low-density amorphous InGaZnO4 (4.75 g/cm³), In atom (bonded to 4 O; to 5 O without the defect; 2.43 Å from the defect) at an O vacancy (charge +2; the missing O was bonded to 1 In and 1 Ga; nearest metals In at 2.4 Å, Ga at 2.5 Å, In at 3.0 Å, Ga at 3.3 Å and Zn at 3.3 Å) by r2SCAN meta-GGA (remark: such values missed their lab check, which had only other elements; a learned potential made the glass; includes a lasting rearrangement of the glass) → quadrupole coupling C_Q of ¹¹⁵In 623 MHz, field-gradient asymmetry η 0.23
subsurface interstitial H under the Si-terminated PtSi(011) surface, axes b < a < c, 1.3 H atoms/nm², most stable site up to 2.37 Å deep by rev-vdW-DF2 (remark: this method missed its lab check on pure metals; a host atom moved far off its site) → absorption energy (H taken from gaseous ½ H2, negative if exothermic) 0.92 eV
AlN, H_i center, charge 0, spin 1/2, about C3v symmetry, nucleus: Al with 4 N at 1.89 to 1.90 Å, 2.45 Å from the atom with the most spin, mean of 3 alike by DD-PBE0 on HSE06 geometries (remark: this charge is never the stable one) → quadrupole coupling eQVzz/h of ²⁷Al 1.35 MHz, net spin on the atom (in its Voronoi cell) -0.001 electrons
the gas-phase ion-pair formation e⁻ + C2HF → C2H⁺ + F⁻ + e⁻, parent molecule: fluoroacetylene by PBE0-D3(BJ)//ωB97X-D3(BJ) (remark: not checked against measurements) → thermochemical threshold energy at 0 K 13.85 eV
cubic NiAl [Pm-3m], freestanding 0.61 nm thick membrane with (110) surface orientation, made, 3 monolayers, 300 K, transport along [1-10] by r2SCAN meta-GGA (remark: not checked against measurements) → ballistic conductance per width 6.67 G₀/nm, ballistic conductance per cross-sectional area 0.852 ×10¹⁵ S/m², ratio to the bulk's ballistic conductance per area 0.828, ratio to the bulk's conductivity (at the same constant relaxation time) 0.798
a-InZnO (In:Zn = 1:1), In atom (bonded to 5 O; to 6 O without the defect; 2.69 Å from the defect) at an O vacancy (charge 0; the missing O was bonded to 3 In; nearest metals In at 1.8 Å, In at 1.9 Å, In at 2.7 Å, Zn at 3.0 Å and Zn at 3.3 Å) by LAK on r2SCAN geometries (remark: such values missed their lab check, which had only other elements; a learned potential made the glass) → quadrupole coupling C_Q of ¹¹⁵In 169 MHz
amorphous HfO2 with 6.7 OH per nm², reaction Hf(NMe2)4 → HfC8H24N4(H)* (in which the surface's O-H bond parts, with what it took from the surface in brackets; Hf(NMe2)4 = tetrakis(dimethylamido)hafnium) at a full inhibitor layer of ethanol (bound by EtOH + OH* → C2H5O* + H2O; 5.9 per nm²), less one molecule per cell,, 1.19 nm² cell by optB88-vdW//r2SCAN+rVV10 (remark: not checked against measurements; a product has no bond to the surface, and might desorb; one patch of a glass that a learned potential made) → reaction energy (from the separated reactants to the adsorbed products) -0.48 eV
a-GaZnO (Ga:Zn = 1:1), Zn atom (neighbours O at 1.93, 1.98 and 2.10 Å; nearest metal Ga at 2.84 Å; 1.86 Å from the defect) at an O vacancy (charge +1; the missing O was bonded to 2 Ga and 2 Zn; nearest metals Zn at 1.9 Å, Ga at 2.0 Å, Ga at 2.5 Å, Zn at 2.6 Å and Zn at 3.1 Å) by r2SCAN meta-GGA (remark: a learned potential made the glass; this form is never the stable one in HSE06) → net s spin on the atom (in its PAW sphere) 0.055 electrons, net p spin on the atom (in its PAW sphere) 0.051 electrons, net d spin on the atom (in its PAW sphere) 0.008 electrons
second transition state for Si-N bond cleavage in the silicon nitride cluster model Si(NH2)3-NHSiH3 by HF in water, 3 further explicit waters, etchant at 1 mol/L, associative path; at this point: H transfer by ωB97M-V/SMD//B3LYP-D4 → Si-N Wiberg bond order (bond to the leaving group) 0.54, intrinsic atomic orbital charge on the central Si 1.77 e, intrinsic atomic orbital charge on the leaving N -1.02 e
Au_4 on unpassivated Si(100) p(2×2) (buckled-dimer reconstruction), most stable configuration found, no reaction with the surface by r2SCAN+rVV10 (remark: this method missed its lab check; rests on an intact structure that is metastable against reacting with the surface) → energy per atom relative to the bulk metal 0.09 eV, binding energy per atom against free atoms (positive if bound) 3.73 eV, energy to split into adsorbed clusters of 2 and 2 atoms -0.34 eV
gas-phase dissociative ionization e⁻ + SnH2(NMe2)2 → SnH(NMe2)2 + H⁺ + 2 e⁻ by ωB97M-V//ωB97X-D3(BJ) (remark: not checked against measurements) → thermochemical threshold energy at 0 K 16.44 eV
an O vacancy near the interface of monoclinic HfO2(001) on amorphous SiO2, 1.7 Å into the monoclinic HfO2 from interface 2, at a site bonded to 3 Hf by r2SCAN meta-GGA (remark: one site in one model; not converged with the cell's size; the same calculation in HSE06 missed its lab check) → transition level above valence band of monoclinic HfO2 (+2/+1) 3.36 eV